According to DFT-LDA, Sr2ZrPbO6 (space group P4mm, no. 99) (remark: doubtful) has a hole eff. mass (directional harmonic avg.) of 1.771 m₀.
At the DFT (PBEsol) level, Mg2Zn3O5 (space group Imm2) (-4.5% uniaxial strain along [100]) (remark: doubtful) shows a hole eff. mass (directional harmonic avg.) of 0.781 m₀.
According to PW91, ordered Cd0.25Zn0.75S (space group P3m1, no. 156) (+2% isotropic strain within the (0001) plane) has a hole eff. mass (directional harmonic avg.) of 0.456 m₀.
At the DFT-LDA level, In2Ga3Al3N8 (space group Cm, no. 8) shows a hole eff. mass (directional harmonic avg.) of 0.514 m₀.
At the PBE+D3 level, SiC (space group P3m1) shows a hole eff. mass (directional harmonic avg.) of 0.573 m₀. As measured, SiC (α, P63mc) has a hole mass of 1 m_e (weighted average).
According to DFT (PBEsol), HfSnS2Se2 (space group P3m1) has a hole eff. mass (directional harmonic avg.) of 0.364 m₀.
According to DFT (PBE), ZrSiC2 (space group R3m, no. 160) (uniaxial strain ∥ [0001]: +1.6%, transverse dimensions constant) has a hole eff. mass (directional harmonic avg.) of 0.775 m₀, an energy relative to the unstrained structure of 3.687 meV/atom and a uniaxial stress σ (positive in tension) of 5.433 GPa.
At the revPBE level, CsPbCl2Br (space group P4/mmm) (-3% uniaxial strain along [100], other dimensions held) shows a hole eff. mass (directional harmonic avg.) of 0.166 m₀.
According to DFT-LDA, TiSiC2 (space group P3m1, no. 156) (external pressure of 3 GPa) (remark: doubtful) has a hole eff. mass (directional harmonic avg.) of 0.706 m₀.
At the DFT (PBE) level, GaAlO3 (space group R3m, no. 160) (+0.8% isotropic strain within the (11-20) plane) shows a hole eff. mass (directional harmonic avg.) of 0.786 m₀, an energy relative to the unstrained structure of 1.277 meV/atom and a mean in-plane stress (negative in compression) of 2.583 GPa.
At the DFT (PBEsol) level, Mg2Zn5O7 (space group R3m, no. 160) shows a hole eff. mass (directional harmonic avg.) of 0.644 m₀.
According to r2SCAN+rVV10, anhydrite (CaSO4) (-0.5% isotropic strain within the (100) plane) (remark: doubtful) has a hole eff. mass (directional harmonic avg.) of 3.555 m₀.
At the GLLB-SC level, ordered Hf0.25Ti0.75O2 (space group Cmmm, no. 65) shows a hole eff. mass (directional harmonic avg.) of 2.348 m₀.
At the GFN1-xTB (tight binding) level, TiO2-II (space group Pbcn) (+1.5% biaxial strain in the (010) plane) shows a hole eff. mass (directional harmonic avg.) of 1.048 m₀, an energy relative to the unstrained structure of 3.568 meV/atom and a mean in-plane stress (negative in compression) of 4.072 GPa. In experiments on unstrained TiO2 (anatase, I41/amd), the hole mass is 0.8 m_e.
According to DFT (PBE), BaSrTi2O6 (space group Amm2, no. 38) (uniaxial strain ∥ [001]: +1.5%, transverse dimensions constant) (remark: doubtful) has a hole eff. mass (directional harmonic avg.) of 1.261 m₀.
According to DFT (PBEsol), Cu2GaAlO4 (space group P-3m1) (+2% biaxial strain in the (0001) plane, other dimensions held) (remark: doubtful) has a hole eff. mass (directional harmonic avg.) of 3.748 m₀.
According to DFT (r2SCAN), BaSrMgTeO6 (space group F-43m) has a hole eff. mass (directional harmonic avg.) of 1.210 m₀.
At the DFT (PBE) level, TiSnPt2S8 (space group C2/m, no. 12) (+3.6% isotropic strain within the (001) plane) shows a hole eff. mass (directional harmonic avg.) of 0.767 m₀, an energy relative to the unstrained structure of 14.80 meV/atom and a mean in-plane stress (negative in compression) of 2.997 GPa.
At the PBE+D3(BJ) level, AlB5N6 (space group Amm2, no. 38) (remark: doubtful) shows a hole eff. mass (directional harmonic avg.) of 1.128 m₀.
According to PBE+D3(BJ), In2Ga2SSe3 (space group P3m1, no. 156) (ε_biax = +2% in the (0001) plane, all other strains zero) has a hole eff. mass (directional harmonic avg.) of 0.316 m₀, an energy relative to the unstrained structure of 5.887 meV/atom and a mean in-plane stress (negative in compression) of 1.828 GPa.
At the PBE+D3(BJ) level, ordered MoS1.5Se0.5 (space group P-3m1, no. 164) (+2% isotropic strain within the (0001) plane) shows a hole eff. mass (directional harmonic avg.) of 0.719 m₀, an energy relative to the unstrained structure of 10.87 meV/atom and a mean in-plane stress (negative in compression) of 4.935 GPa.
At the rev-vdW-DF2 level, ordered Sn0.75Ge0.25O (space group P21, no. 4) (-1% isotropic strain within the (010) plane) (remark: doubtful) shows a hole eff. mass (directional harmonic avg.) of 1.153 m₀.
At the WC level, CuPt-ordered In0.5Ga0.5P (uniaxial strain ∥ [0001]: +1.5%, transverse dimensions constant) shows a hole eff. mass (directional harmonic avg.) of 0.141 m₀.
According to DFT-LDA, GeSi2N4 (space group Cc, no. 9) (uniaxial strain ∥ [010]: +1%, transverse dimensions constant) (remark: doubtful) has a hole eff. mass (directional harmonic avg.) of 1.330 m₀.